Computed values

Compound; System; Method; Remark; Result
B-doped wurtzite Al0.75Sc0.25N with B on 8.33% of cation sites; (0001) layer under equibiaxial strain of 0%, one Al32Sc12B4N48 special quasi-random cell, domain-wall-free polarity inversion through the h-BN-like layered structure; DFT (LDA); not checked against measurements; "activation barrier for ferroelectric switching 168.7 meV per formula unit; end-point energy difference of the switching path (final minus initial) at fixed dopant arrangement 3.6 meV per formula unit"
B-doped wurtzite Ga0.75Sc0.25N with B on 12.5% of cation sites; zero stress, single Ga30Sc12B6N48 SQS, lowest-energy unconstrained switching path found, 48 f.u. reversed; r2SCAN+rVV10; not checked against measurements; activation barrier for ferroelectric switching 64.3 meV per formula unit